- 4H-CSi in P6₃mc, C interstitial paired with Mg substituting for Si (Cᵢ–Mg_{Si}), most stable geometry for each charge state: HSE06 (remark: it may have changed its form; not checked against measurements) thermodynamic transition level ε(0/-1) relative to the valence band maximum under -2% biaxial strain in the (001) plane 2.102 eV
- c-BN, Cr substituting for B (Cr_{B}), charge -1, spin 2, about Cs symmetry, nucleus: N with 3 B at 1.50 to 1.51 Å and 1 Cr at 1.84 Å, 1.84 Å from the atom with the most spin: r2SCAN on HSE06 geometries quadrupolar coupling constant CQ for nitrogen-14 -1.65 MHz, Voronoi spin population of the atom 0.024 electrons
- p(2×1)-O/W(110) (0.5 ML, threefold hollow), Cl atom (in Cl3Ti; bonded to Ti, and to W of the surface) of the adsorbed product of the step TiCl4 → TiCl3* + Cl*, coverage = 0.88/nm2: RPBE ΔSCF on r2SCAN+rVV10 geometries (remark: its lab check passed, but had no case like this; the product may have lower forms) binding energy of the Cl 2p3/2 photoemission line (zero at the Fermi level, calibrated using one measured line) 198.96 eV
- O vacancy with 2 added F atoms near the monoclinic HfO₂(001)/amorphous SiO₂ interface, m-HfO₂ side of interface 2, defect-interface separation 0.8 Å: HSE06 (remark: one site in one model; a lower state of another sort isn't counted; not checked against measurements) passivation reaction energy (negative if exothermic) exchanging atoms with F2 molecules (Fermi level at mid-gap of monoclinic HfO2) -8.99 eV, passivation reaction energy (negative if exothermic) from 2 HF, releasing H2 (Fermi level at mid-gap of monoclinic HfO2) -3.18 eV
- (110)-oriented CuCl surface, reaction Cu* + Cl* + 2 NMe3(g) → Cu vacancy + CuCl(NMe3)2(g) at a top Cu atom (originally bonded to 3 Cl), 1.60 nm^2 surface supercell: RPBE//r2SCAN+rVV10 (remark: not checked against measurements; the whole slab distorted, so it may not be the real surface) overall ΔE per removed atom 0.24 eV
- gaseous Ge(OH)(acac), name: (acetylacetonato)(hydroxo)germanium: G0W0@ωB97X-D3(BJ)//ωB97X-D3(BJ) electron binding energy of occupied level 7, numbered downward from the highest with degenerate levels taken together 13.3 eV, electron binding energy of occupied level 8, numbered downward from the highest with degenerate levels taken together 14.0 eV, electron binding energy of occupied level 9, numbered downward from the highest with degenerate levels taken together 14.6 eV, electron binding energy of occupied level 10, numbered downward from the highest with degenerate levels taken together 14.8 eV, electron binding energy of occupied level 11, numbered downward from the highest with degenerate levels taken together 15.3 eV, electron binding energy of occupied level 12, numbered downward from the highest with degenerate levels taken together 16.2 eV
- a shorted capacitor of polar (Pca21) Hf0.5Zr0.5O2 (001) between Ti-ended TiN(111) electrodes, 8 cation planes thick, ordered alloy, rock-salt TiN strained to fit the film, abrupt single-domain model, polarization counted from cubic fluorite, with Ti in place of all the outermost cations at its top interface, polarized away from the top interface: LDA on r2SCAN+rVV10 geometries (remark: the same calculation in HSE06 missed its lab check; the film became distorted at an interface) electron barrier Φe at the interface with positive bound polarization charge 0.32 eV
- amorphous phase of In-Ga-Zn-O with 1:3:6 cation stoichiometry, H atom (neighbours Zn at 1.62 Å (which has 3 O), Zn at 1.73 Å (3 O); nearest O at 2.59 and 2.76 Å) at an O vacancy holding one H (charge -1; as H on metal; the missing O was bonded to 1 Ga and 3 Zn; nearest metals Zn at 1.9 Å, Zn at 2.0 Å, Ga at 2.1 Å, Zn at 2.7 Å and Ga at 2.8 Å): LAK on r2SCAN geometries (remark: such values missed their lab check, which had only other elements; a learned potential made the glass; metals trap two of the electrons, and in HSE06 such forms are almost never as stable as charge +1) quadrupolar coupling C_Q(²H) 0.054 MHz, ηQ 0.76